Calculated properties

Calculations on monoclinic Ce₂PuBr₈ (space group C2/m) with r²SCAN+rVV10 yield a nearest neighbours (Pu–Br) of 2.93 Å and a nearest neighbours (Ce–Br) of 2.95 Å.
Calculations on Ti3CoIr2Ga2Al (space group Amm2) with r²SCAN yield a nearest neighbours (Co–Al) of 2.43 Å, a nearest neighbours (Co–Ga) of 2.44 Å, a nearest neighbours (Ir–Al) of 2.59 Å, a nearest neighbours (Ti–Ir) of 2.66 Å and a nearest neighbours (Ti–Co) of 2.67 Å.
With r²SCAN, we obtain for monoclinic La₂Ni₂Ge₂C (space group C2/m) a nearest neighbours (Ni–C) of 1.77 Å, a nearest neighbours (Ni–Ge) of 2.37 Å and a nearest neighbours (La–C) of 2.74 Å.
Calculations on hexagonal Ti₆AlBi₂ (space group P6̄2m) with r²SCAN yield a nearest neighbours (Ti–Al) of 2.55 Å and a nearest neighbours (Ti–Bi) of 2.84 Å.
With r²SCAN+U+rVV10, we obtain for Cs3Cr2Cl9 (space group P63/mmc) a nearest neighbours (Cr–Cl) of 2.29 Å and a nearest neighbours (Cs–Cl) of 3.56 Å.
Calculations on Rb3Ge2I7 (space group I4/mmm) with r²SCAN+rVV10 yield a nearest neighbours (Ge–I) of 2.91 Å and a nearest neighbours (Rb–I) of 3.62 Å.
Calculations on YbCrO3 (space group Pnma) with r²SCAN+U yield a nearest neighbours (Cr–O) of 1.98 Å and a nearest neighbours (Yb–O) of 2.21 Å.
With r²SCAN, we obtain for orthorhombic Co₅NiPt₂ (space group Pbam) a nearest neighbours (Co–Co) of 2.54 Å and a nearest neighbours (Ni–Pt) of 2.54 Å.
Calculations on tetragonal ScPt₅Al₂ (space group I4/mmm) with r²SCAN yield a nearest neighbours (Pt–Al) of 2.58 Å and a nearest neighbours (Sc–Pt) of 2.85 Å.
With r²SCAN, we obtain for cubic BaSrMgNbO₆ (space group F4̄3m) a nearest neighbours (Nb–O) of 1.98 Å, a nearest neighbours (Mg–O) of 2.07 Å, a nearest neighbours (Ba–O) of 2.87 Å and a nearest neighbours (Sr–O) of 2.87 Å.
Calculations on tetragonal Mg₂Au₂Zn (space group P4/mbm) with r²SCAN yield a nearest neighbours (Au–Zn) of 2.70 Å and a nearest neighbours (Mg–Au) of 2.70 Å.
With r²SCAN, we obtain for orthorhombic Y₂FeCoSi₄ (space group Amm2) a nearest neighbours (Co–Si) of 2.20 Å, a nearest neighbours (Fe–Si) of 2.26 Å and a nearest neighbours (Y–Si) of 3.01 Å.
With r²SCAN, we obtain for monoclinic EuBiO₂(NO₃) (space group Cm) a nearest neighbours (N–O) of 1.26 Å, a nearest neighbours (Bi–O) of 2.20 Å and a nearest neighbours (Eu–O) of 2.42 Å.
With r²SCAN, we obtain for orthorhombic Ba₁₂MgAu₅ (space group Immm) a nearest neighbours (Au–Au) of 3.02 Å, a nearest neighbours (Ba–Au) of 3.26 Å and a nearest neighbours (Ba–Mg) of 4.00 Å.
With r²SCAN, we obtain for monoclinic Sc₈C₃P₂ (space group C2/m) a nearest neighbours (Sc–C) of 2.24 Å and a nearest neighbours (Sc–P) of 2.62 Å.
With r²SCAN, we obtain for monoclinic Pd₈Au₃ (space group C2/m) a nearest neighbours (Pd–Au) of 2.80 Å and a nearest neighbours (Pd–Pd) of 2.80 Å.
With r²SCAN+rVV10, we obtain for SrAg2MgCl6 (space group R3) a nearest neighbours (Mg–Cl) of 2.51 Å, a nearest neighbours (Ag–Cl) of 2.63 Å and a nearest neighbours (Sr–Cl) of 2.84 Å.
Calculations on hexagonal Hf₂PtAl₃ (space group P6₃/mmc) with r²SCAN yield a nearest neighbours (Al–Al) of 2.59 Å, a nearest neighbours (Pt–Al) of 2.60 Å and a nearest neighbours (Hf–Hf) of 3.04 Å.
With r²SCAN, we obtain for monoclinic CaAu₃Si₂ (space group C2/m) a nearest neighbours (Si–Si) of 2.32 Å, a nearest neighbours (Au–Si) of 2.40 Å and a nearest neighbours (Ca–Au) of 3.08 Å.
With r²SCAN, we obtain for Ni2RhTe4 (space group Imma) a nearest neighbours (Ni–Te) of 2.46 Å and a nearest neighbours (Rh–Te) of 2.63 Å.
With r²SCAN+rVV10, we obtain for orthorhombic K₃Sn₅Cl₃F₁₀ (space group Cmcm) a nearest neighbours (Sn–F) of 2.02 Å, a nearest neighbours (K–F) of 2.62 Å and a nearest neighbours (Sn–Cl) of 2.82 Å.
Calculations on rhombohedral Ca₃Ag₂Ga₇ (space group R3̄m) with r²SCAN yield a nearest neighbours (Ag–Ga) of 2.69 Å, a nearest neighbours (Ga–Ga) of 2.69 Å, a nearest neighbours (Ca–Ga) of 3.19 Å and a nearest neighbours (Ca–Ag) of 3.21 Å.
Calculations on monoclinic Ca₂YIrO₆ (space group P2₁/c) with r²SCAN yield a nearest neighbours (Ir–O) of 1.96 Å, a nearest neighbours (Y–O) of 2.21 Å and a nearest neighbours (Ca–O) of 2.35 Å.
Calculations on monoclinic La₄AsSeS₂ (space group P2/m) with r²SCAN+rVV10 yield a nearest neighbours (La–S) of 2.94 Å, a nearest neighbours (La–As) of 3.02 Å and a nearest neighbours (La–Se) of 3.06 Å.